Simulation summary

We ran r²SCAN on orthorhombic BaNb₂O₄ (#19) and found that its energy of formation is -2.85 eV/atom.
We ran r²SCAN+rVV10 on Cu2Mg8S9 (P-31m) and found that its energy of formation is -1.41 eV/atom.
We ran r²SCAN on tetragonal GeScV (#129) and found that its energy of formation is -0.69 eV/atom.
We ran r²SCAN on triclinic AuGd₃O₆ (#2) and found that its energy of formation is -2.90 eV/atom.